B3 Co1 Ni2 (Cmcm, no. 63) / r²SCAN / V/N: 7.8 A^3/atom
alpha-magnesium pyrophosphate / r²SCAN / theoretical E_gap: 6.12 eV
Ac4 O5 S3 Sr2 (R-3m, no. 166) / r²SCAN / theoretical E_gap: 3.27 eV
As1 Ge16 Mo1 Si31 Sn15 (P1, no. 1) / r²SCANh / V/N: 23.9 A^3/atom
Li12Fe16SiO32 (P-43m) / r²SCAN+U / shear modulus G: 73 GPa / elastic modulus: 184 GPa
Li2GeSe3 (Cmc21) / r²SCAN+rVV10 / mass density: 3.78 g/cc / energy relative to the most stable decomposition products: 16 meV atom⁻¹ / E_coh per atom: 3.44 eV atom⁻¹
As1 Cs1 O3 (Pbcm, no. 57) / r²SCAN+rVV10 / mass density: 4.62 g/cc / energy relative to the most stable decomposition products: 21 meV atom⁻¹ / E_coh per atom: 4.17 eV atom⁻¹
SmOI (samarium oxyiodide) (P4/nmm, no. 129) / r²SCAN (remark: 4f moments left out) / net magnetic moment μ: 0.00 μB per atom
Po2 Zr1 (P-3m1, no. 164) / r²SCAN+D4 / bulk modulus B: 24 GPa
Ti3Mo2B4C4 (R-3m), (0001) surface / GGA-PBEsol / surface energy γ: 1.45 J/m^2
Ba18 Bi1 Mo6 O54 Y11 (P-1, no. 2) / r²SCAN, without spin-orbit coupling, at 300 K / DOS effective mass of electrons m_de: 5.89 m0 / hole DOS mass: 9.96 m0
Ga4GeSb2Te (I-42m), (211) surface / r²SCAN+rVV10 / surface energy γ: 0.77 J/m^2
La2CeYTi2O10 (Pm) / HSE06 / theoretical E_gap: 2.80 eV
Ca3 In2 N3(112) surface (I4/mmm, no. 139) / r²SCAN / vacuum work function: 3.83 eV
Bi1 Ni1 Pd2 Te3 (P3m1, no. 156) / GGA-PBEsol / bulk modulus B: 79 GPa
Ge1 S3 Si1 (Pc, no. 7) / r²SCAN+rVV10 / E_f: -0.53 eV atom⁻¹
Co12 In1 N3 Zn3 (P4mm, no. 99) / r²SCAN (remark: the magnetic order is undecided) / largest atom-resolved magnetic moment: 1.93 μ_B / magnetic polarization J: 0.00 T / magnitude of the spin polarization at the Fermi level: 0.00 % / energy advantage of parallel spin alignment over the best alternative arrangement: -9 meV per magnetic atom
La1 Pt2 Si1 (I4_1/amd, no. 141) / r²SCAN / net magnetic moment μ: 0.00 μB per atom
Co7Al (Fm-3m) / r²SCAN / V/N: 11.1 A^3/atom
Na1 O2 Sc2 Sn1(0001) surface (P-3m1, no. 164) / r²SCAN / surface energy γ: 0.26 J/m^2
K1 Se2 Ta1 (P6_3/mmc, no. 194) / r²SCAN+rVV10 / bulk modulus B: 71 GPa
Al6 Mg1 O12 Zn2 (P-3m1, no. 164) / r²SCAN / E_f: -3.02 eV atom⁻¹
Li2 S1 Se2 Si1 (Cmc2_1, no. 36) / r²SCAN / DOS effective mass of electrons m_de: 1.53 m0 / hole DOS mass: 2.02 m0 / minimum energy separation to the next conduction band for states near the CBM: 0.22 eV / electron effective mass in the lightest direction: 0.52 m0 / effective electron mass m_n* in the direction of largest mass: 0.81 m0 / abs(E_c↑ − E_c↓): 0.00 eV
O40 Sn4 Ti15 W1 (P1, no. 1) / r²SCANh / V/N: 10.7 A^3/atom